Task: estimate the r2SCAN+rVV10 result for rhombohedral Rb₃Sc₃ZrSe₈ [R3̄m].
Answer: Rb 4p PDOS per atom integrated over occupied states 6.0, centre of gravity of the occupied Rb 4p states with respect to the top of the valence band -11.01 eV, Sc 3d PDOS per atom integrated over occupied states 1.6, Zr 4d PDOS per atom integrated over occupied states 2.6, Se 4p PDOS per atom integrated over occupied states 4.9 and centre of gravity of the occupied Se 4p states with respect to the top of the valence band -2.08 eV

Q: What does r2SCAN give for tetragonal LaNiZn₂Ga [P4/mmm]?
A: The La 5d PDOS per atom integrated over occupied states is 2.8, the centre of gravity of the occupied La 5d states with respect to the Fermi energy is -2.07 eV, the La 4f PDOS per atom integrated over occupied states is 0.1, the centre of gravity of the occupied La 4f states with respect to the Fermi energy is -1.98 eV, the Ni 3d PDOS per atom integrated over occupied states is 9.0 and the centre of gravity of the occupied Ni 3d states with respect to the Fermi energy is -2.44 eV.

Task: estimate the r2SCAN result for cubic TaRuRhIn [F4̄3m].
Answer: In 5s PDOS per atom integrated over occupied states 1.1, centre of gravity of the occupied In 5s states with respect to the Fermi energy -7.45 eV, In 5p PDOS per atom integrated over occupied states 2.3 and centre of gravity of the occupied In 5p states with respect to the Fermi energy -4.21 eV

Q: What does r2SCAN+rVV10 give for tetragonal La₄ThP₅ [I4/m]?
A: The La 5d PDOS per atom integrated over occupied states is 2.0, the La 4f PDOS per atom integrated over occupied states is 0.2, the centre of gravity of the occupied La 4f states with respect to the Fermi energy is -2.00 eV, the Th 6d PDOS per atom integrated over occupied states is 2.5, the Th 5f PDOS per atom integrated over occupied states is 0.5 and the centre of gravity of the occupied Th 5f states with respect to the Fermi energy is -1.95 eV.